* 3C-SiC (F-43m) with Te on 6.25% of the C sites (3.0×10²¹ cm⁻³), periodic array of neutral dopants, at the undoped r2SCAN lattice, no spin-orbit coupling: HSE06 on r2SCAN geometries (remark: this method missed its lab check) computed energy gap change of the dopant-free host with an equal number of excess electrons in a homogeneous neutralizing background -0.203 eV, electron optical mass in the jellium-doped pure host at equal carrier density 0.434 m0, Drude plasma frequency of the pristine host with the same electron concentration and a uniform compensating background 4.38 eV
* YF3(010), ligand transfer F* + Hacac → acac* + HF, which hands acac to a top Y atom (originally bonded to 8 F), 1.66 nm² cell: transition-state theory on ωB97M-V//r2SCAN+rVV10 (remark: r2SCAN+rVV10 missed its lab check on barriers; the products lie above the transition state) lg(k/s⁻¹) at 150 °C, reactant already adsorbed 5.1, lg(k/s⁻¹) at 250 °C, reactant already adsorbed 6.4, lg(k/s⁻¹) at 350 °C, reactant already adsorbed 7.3
* reactant complex (RC) for RhCl(CO)2 + CH3CH(CH3)OH → Rh(CH3CH(CH3)O)(CO)2 + HCl (protolysis, gas phase), spin singlet: ωB97X-D3(BJ) entropy relative to the separated reactants at 298 K and 1 bar -183.6 J/(mol K), Hirshfeld fragment charge (first reactant) -0.17 e
* amorphous TiO2 with 4.1×10¹⁴ OH/cm², tetrakis(dimethylamido)hafnium adsorbed on a full inhibitor layer of butylphosphonic acid (bound by BuPO3H2 + OH* → PC4H10O3* + H2O; 3.4 per nm²), less one molecule per cell,, 10 Pa gas pressure, 1.46 nm² cell: transition-state theory on r2SCAN+rVV10 (remark: not checked against measurements; a better pose may have been missed; one patch of a glass that a learned potential made; the adsorbed precursor has a lower state, perhaps behind a barrier; the reference layer relaxed to a lower form; with estimated vibrations) common logarithm of the fraction of sites occupied by the intact molecule at equilibrium at 250 °C, disregarding reactions -12.4
* AlNi3 (Pm-3m, no. 221), F interstitial, most stable position, F coordination: 1 Al + 3 Ni, F precursor: HF, by-product: H2: PBEsol on rescaled r2SCAN geometries (remark: not checked against measurements; run without spin, though r2SCAN would give the crystal moments) solution energy without ZPE correction 3.84 eV, energy of solution corrected for zero-point vibrations using r2SCAN frequencies 3.81 eV
* CH3* dissociation to CH2* and H* on the Mo(110) surface at a precoverage of 7.1 CH3 nm⁻², periodic surface cell of 1.12 square nanometres: harmonic transition-state theory on rev-vdW-DF2 (remark: this method missed its lab check on clean surfaces' barriers; the layer rearranges into a higher form than its reference, and a lower one may exist) 300 °C reverse rate constant per site at unit coverages, log10(k/s⁻¹) 4.8
* gaseous ScF2, name: scandium difluoride: r2SCAN-D4//ωB97X-D3(BJ) (remark: not checked against measurements) vertical ionization energy 7.07 eV, vertical first electron affinity 0.88 eV, adiabatic electron affinity 0.90 eV, anion vertical detachment energy 0.95 eV
* amorphous oxide with a metal composition of In:Ga:Zn = 2:1:2, O atom (bonded to 3 In and 1 Zn; 2.60 Å from the defect) at an O vacancy holding one H (charge -1; as H on metal; the missing O was bonded to 3 In and 1 Ga; nearest metals Ga at 1.6 Å, In at 2.2 Å, In at 2.4 Å, In at 2.5 Å and Ga at 3.4 Å): r²SCAN (remark: not checked against measurements; a learned potential made the glass; the structure isn't a minimum in HSE06; it may ionize in a larger cell; metals trap two of the electrons, and in HSE06 such forms are almost never as stable as charge +1; without the cell's charged background, about 0.2 eV higher per unit of positive charge; with the core hole its sign may differ) initial-state contribution to the O 1s binding energy shift from the average over O atoms in the defect-free film 0.15 eV, O 1s binding energy shift without final-state effects, relative to the same atom in the absence of the defect -0.01 eV
* the second transition state in the aqueous cleavage of the Ga-N bond of [Ga(OH)3-NH2]⁻ (a cluster model of GaN in an alkali) by H3PO4, 3 further explicit waters, etchant at 1 mol/L, a path on which the metal first binds the new group; at this point: Ga-N breaks: B3LYP-D4/C-PCM Ga–N(leaving group) distance 2.987 Å, modulus of the imaginary frequency ωi 127 cm^-1
* gas-phase reaction [ZnCl(OAc)]2 → 2 ZnCl(OAc): a collision-limit estimate on PBE0-D3(BJ) (remark: not checked against measurements) upper-limit estimate of log10(k∞ / s⁻¹) at T = 200 °C 6.7, upper-limit estimate of log10(k∞ / s⁻¹) at T = 300 °C 8.9, upper-limit estimate of log10(k∞ / s⁻¹) at T = 400 °C 10.4
* clean Ru(0001) surface versus an a-SiO2 surface with 4.1 OH groups per nm², initial uptake of bis(ethylcyclopentadienyl)ruthenium after the inhibitor hexamethyldisilazane (100 Pa; a full layer wherever it stays), precursor pressure at the surface 10 Pa: transition-state theory on r2SCAN+rVV10 (no better than guessing on published processes) (remark: this method missed its lab check on sticking probabilities; first steps on ideal surfaces, not a film's selectivity; one patch of a glass that a learned potential made; the reference surface relaxed to a lower form; the slab has a lower form; this approach missed its lab check on selectivity; uptake on Ru(0001) is rough; uptake on SiO2 is rough) log10 of the uptake selectivity for Ru(0001) over SiO2 (ratio of rates) at 150 °C 46.5, log10 of the uptake selectivity for Ru(0001) over SiO2 (ratio of rates) at 250 °C 37.9
* low-density amorphous structure of InGaZnO4 at 5.24 grams per cubic centimetre, O atom (bonded to 1 In and 2 Ga at 1.83 to 2.17 Å), quenched structure 7, no defects: r²SCAN (remark: such values missed their lab check; a learned potential made the glass; the sign means little, as η is near 1) ¹⁷O quadrupole coupling constant (C_Q) 4.89 MHz, η (EFG) 0.95
* gaseous HfCl2(NEtMe), name: dichloro(ethylmethylamido)hafnium: ωB97M-V//ωB97X-D3(BJ) Hf 5d contribution to the orbital from which the electron is removed in vertical ionisation 62 %, Hf 6s contribution to the orbital from which the electron is removed in vertical ionisation 32 %, share of the vertical-ionization hole orbital not accounted for by the isolated atoms' occupied shells 6 %, root-mean-square (RMS) radius of the orbital from which the electron is removed in vertical ionization 1.6 Å
* Hf2Si2O5N2 with an amorphous structure, reaction Hf-O + H2O → Hf-OH + H-O of one molecule with one Hf-O bond, for one 1.96 Å Hf–O bond selected for low product energy, attacked Hf coordinated by 6 O, leaving O by 2 Hf, Hf–O–Hf angle 147°: r2SCAN+rVV10 (remark: this method missed its lab check on reaction energies; a learned potential made the glass; other bonds change too; the search is unsure in glasses with a metal; the attacked bond doesn't fully break) reaction free energy ΔG (T = 25 °C, p = 1 bar for each gas) -1.91 eV, reaction free energy ΔG (T = 400 °C, p = 1 bar for each gas) -1.27 eV, reaction free energy ΔG (T = 900 °C, p = 1 bar for each gas) -0.46 eV
* Cu (Fm-3m, no. 225), Mg_Cu + N_i defect complex, 108-site supercell, pair separation 3.05 Å, 3 common host neighbors, N coordinated by 6 Cu: r²SCAN d_min(N-Cu) 1.91 Å
* isolated neutral Mg–K diatomic system, lowest-lying state found, central collision (b = 0), energy in the centre-of-mass frame: scalar-relativistic LDA (remark: not checked against measurements) closest-approach distance at 1 eV 2.495 Å, closest-approach distance at 3 eV 2.060 Å, closest-approach distance at 10 eV 1.569 Å, closest-approach distance at 30 eV 1.241 Å, closest-approach distance at 100 eV 0.897 Å, closest-approach distance at 300 eV 0.623 Å
* gas-phase dissociative electron attachment e⁻ + TiCl3(StBu) → TiCl2(StBu) + Cl⁻: B2GP-PLYP-D3(BJ)//ωB97X-D3(BJ) (remark: not checked against measurements) Eth (thermochemical, 0 K) 0.70 eV
* a-Ga-Zn-O (cation ratio Ga:Zn = 2:1), Ga atom (bonded to 4 O; 3.81 Å from the defect) at an O vacancy (charge 0; the missing O was bonded to 3 Ga; nearest metals Ga at 1.4 Å, Ga at 1.6 Å, Ga at 2.3 Å, Zn at 3.2 Å and Ga at 3.3 Å): r²SCAN (remark: not checked against measurements; a learned potential made the glass; with the core hole its sign may differ) initial-state contribution to the Ga 1s binding energy shift from the average over Ga atoms in the defect-free film -0.21 eV, Ga 1s binding energy shift without final-state effects, relative to the same atom in the absence of the defect -0.01 eV
* substitutional hydrogen on an oxygen site, H_O, in amorphous indium gallium zinc oxide (In:Ga:Zn = 1:4:1): r²SCAN (remark: a learned potential made the glass; not checked against measurements) standard deviation over sites of the reaction energy per H for filling the vacancy from H2 gas, charge state 0 empty and +1 filled, Fermi level at the CBM 0.36 eV, standard deviation over sites of the reaction energy per H for filling the vacancy from H2 gas, charge state +2 empty and +1 filled, Fermi level at the CBM 0.37 eV
* amorphous oxide with a metal composition of In:Ga:Zn = 3:1:2, O atom (bonded to 2 In and 2 Zn; 3.70 Å from the defect) at an O vacancy holding one H (charge -1; as H on metal; the missing O was bonded to 4 In; nearest metals In at 1.9 Å, In at 2.0 Å, In at 2.3 Å, In at 2.3 Å and Ga at 3.5 Å): LAK on r2SCAN geometries (remark: such values missed their lab check; a learned potential made the glass; metals trap two of the electrons, and in HSE06 such forms are almost never as stable as charge +1) ¹⁷O quadrupole coupling constant (C_Q) 1.95 MHz
* AlAs (F-43m, no. 216), Mn_Al at the (111) intrinsic stacking fault, charge state -1: r²SCAN μ(Mn) at the nearest site to the fault plane 4.41 Bohr magnetons, μ(Mn) far from the fault 4.40 Bohr magnetons
* beta-Ga2O3 (C2/m), vacancy of O next to interstitial H, on the O site with 3 Ga neighbours at a mean 1.91 Å, net spin 0 μB at charge +3 and 1 μB at charge +2, in a metastable form at charge +3: HISS (remark: it has rearranged away from the named sites; one charge is never the lowest (negative U); the pair isn't bound at some charges; such values missed their lab check) Franck-Condon photoionization energy for electron release from charge +2 4.41 eV
* Ni (Fm-3m), Rh on Ni's site: RPBE (remark: this method missed its lab check) formation energy relative to the unstrained crystal at -1.5% hydrostatic volume strain 70 meV, formation energy relative to the unstrained crystal at +1.5% hydrostatic volume strain -66 meV, E_f(ε) − E_f(0) for biaxial strain ε = -2% in the (111) plane 148 meV, E_f(ε) − E_f(0) for biaxial strain ε = +2% in the (111) plane -112 meV, formation energy relative to the unstrained crystal at -1% strain under [100] uniaxial stress 14 meV, formation energy relative to the unstrained crystal at +1% strain under [100] uniaxial stress -12 meV
* rutile TiO2 supercell (8 formula units) containing 1 oxygen vacancy and 2 Ga substituting for Ti, lowest-energy configuration found, (110) film under 0% biaxial strain, space group P1, ideal rutile axes with a ≤ b: PBEsol (remark: the same calculation in r2SCAN+rVV10 missed its lab check; functionals disagree on whether it's polar; for one orientation of the dopants; the cell is polar, so this may be a frozen ferroelectric's response; r2SCAN+rVV10 missed a lab check of how strain shifts anatase's soft mode; undoped rutile TiO2 comes out much too soft) frequency of the soft mode polarized along a 62 cm^-1, soft-mode frequency along the b axis 62 cm^-1, soft-mode frequency ωs in the c direction 135 cm^-1, fractional soft-mode contribution to ε_ion along a 0.16, soft-mode dielectric strength normalised to the sum over all polar phonons (E ∥ b) 0.34, soft-mode dielectric strength normalised to the sum over all polar phonons (E ∥ c) 0.21